According to AFQMC on cohesion (with the RPA's size correction), cubic TlCl (Fm-3m) has an E_coh (AFQMC) of 3.02 eV/atom and a ratio of the correlation contribution to the total cohesive energy of 38 %. When TlCl (Pm-3m) is measured, the cohesive energy is 121.7 kcal/mol.

At the AFQMC on cohesion (with the RPA's size correction) level, PbFCl-type CaHCl shows an E_coh (AFQMC) of 3.58 eV/atom and a ratio of the correlation contribution to the total cohesive energy of 24 %.

According to AFQMC on cohesion (with the RPA's size correction), monoclinic BaS2 (C2/c) has an E_coh (AFQMC) of 4.31 eV/atom and a ratio of the correlation contribution to the total cohesive energy of 36 %.

According to AFQMC on cohesion (with the RPA's size correction), rhombohedral CdPbF6 (R-3) has an E_coh (AFQMC) of 3.41 eV/atom and a ratio of the correlation contribution to the total cohesive energy of 38 %.

At the AFQMC on cohesion (with the RPA's size correction) level, Cs3As (Cmcm) shows an E_coh (AFQMC) of 1.66 eV/atom and a ratio of the correlation contribution to the total cohesive energy of 75 %.

At the AFQMC on cohesion (with the RPA's size correction) level, orthorhombic BeCaLi2N2 (Pnnm) shows an E_coh (AFQMC) of 3.88 eV/atom and a ratio of the correlation contribution to the total cohesive energy of 41 %.

At the AFQMC on cohesion (with the RPA's size correction) level, SbO(AsO4) (C2/c) shows an E_coh (AFQMC) of 4.18 eV/atom and a ratio of the correlation contribution to the total cohesive energy of 55 %.

According to AFQMC on cohesion (with the RPA's size correction), tetragonal Be11SiB2C4 (P-4m2) has an E_coh (AFQMC) of 4.86 eV/atom and a ratio of the correlation contribution to the total cohesive energy of 27 %.